First-principles data

Crystal  Space group  Theory  Volume [Å³ per atom]
tetragonal Ca4ThB10C10  P4/m  DFT-r2SCAN  10.7
cubic MgPdTe  F-43m  DFT-PBEsol  21.1
Cs2SrSnO4  I-4  DFT-HSE06  23.9
hexagonal KSc24Te27  P-62m  r2SCAN+rVV10  27.6
TiCd2  P-3m1  DFT-PBEsol  18.9
monoclinic Na2Zr9O6N6  C2/m  DFT-r2SCAN  12.8
Li2MgGe  Fm-3m  DFT-r2SCAN  15.6
orthorhombic Be2BO2(BO3)  Ima2  DFT-r2SCAN  8.4